Calculated properties

formula	symmetry	case	measured	method	remark	result
orthorhombic AlTa2Zn	Amm2, #38	-	-	PBEsol	-	near-Fermi-level density of states (DOS, window half-width ≈ 0.4 eV) 0.469 states/eV per atom
cubic AlO6RuSr2	Fm-3m, #225	(001) in-plane biaxial strain of +1.5%	-	MACE-MPA-0 (machine-learned potential)	not the ground state	min. optical phonon freq. at Γ (imag. as negative) -52.95 cm-1
chalcopyrite silver gallium sulfide	I-42d, #122	-	band gap = 2.75 eV (chalcopyrite)	PBE0	-	calculated E_gap 2.9 eV
trigonal ordered Ga0.5Al1.5AsBi	P3m1, #156	-	-	r²SCAN	without LO-TO splitting	maximum zone-center phonon frequency (no LO-TO splitting) 350 cm-1